With phonons at Γ and the response to a field (r²SCAN+rVV10), we obtain for ScBiSe3 [No. 11] a static permittivity entered in the AMSET transport calculation of 30.9 and an effective polar phonon frequency in energy units of 22 meV. Calculations on TaLa4N5 [No. 87] with r²SCAN, from the optical spectrum yield a plasma frequency ωp of the free electrons of 3.42 eV. With perturbation theory (r²SCAN), we obtain for BaAgP [P63/mmc] a clamped-ion permittivity ε∞ used for AMSET transport calculations of 10.8. With r²SCAN, we obtain for Ta4Ra5O15 [No. 164] a κL along a at 300 K (BTE, r2SCAN) of 3.08 W/(m K), a r2SCAN lattice thermal conductivity κL in the b direction at 300 K from the phonon Boltzmann equation of 3.08 W/(m K), a lattice thermal conductivity along [001] at 300 K obtained by solving the BTE with r2SCAN force constants of 2.22 W/(m K), a phonon MFP at 50% of cumulative κL at 300 K from the Boltzmann transport equation with r2SCAN of 27.2 nm, a κL (avg., isotopically pure, 300 K, r2SCAN-BTE) of 2.80 W/(m K) and a Γ_4ph/Γ_total of heat-carrying phonons at 300 K (r2SCAN, BTE) of 7.5 %. With r²SCAN, we obtain for the (101) surface of CaAg2Ga [Pnma] a surface formation energy of 0.84 J/m2. Calculations on BiHg2Ca [No. 139] with r²SCAN yield a middle principal plasma frequency normalised by the highest of 0.82, an integrated solar absorptance A_sol of an optically flat surface of 35 %, a visible light transmittance of a film 10 nm thick of 19 %, a LSPR quality factor −ε′/ε″ (λ = 633 nm) of 0.48, an optical reflectance for 633 nm light of 66 % and a reflectivity difference ΔR between polarisations at λ = 633 nm of 21 points. Calculations on GdBO3 [No. 15] with r²SCAN yield a density of 6.34 g/cm^3, a formation energy ΔEcp relative to the most competing phases of -75 meV per atom and a cohesive energy Ec of 7.03 eV per atom. Calculations on cubic K2TeCl6 [No. 225] with r²SCAN+rVV10 yield a density of 2.75 g/cm^3, a formation energy ΔEcp relative to the most competing phases of 15 meV per atom and a cohesive energy Ec of 2.87 eV per atom. In the lab, K2TeCl6 (phase not stated) shows a density of 2.645 g/cm³. Calculations on OsTbB2 [No. 62] with linear response in r²SCAN yield a λe-ph of 0.60. With HSE06, of the electrons alone, at long wavelengths, we obtain for Zn3NdP3 [No. 194] a birefringence of 0.036 and a n of 3.376. Calculations on Ru3HfB [No. 221] with r²SCAN yield a volume per atom of 13.7 A^3/atom. Calculations on the (102) surface of Cu2AlBS4 [I-4] with r²SCAN yield a surface formation energy of 0.59 J/m2.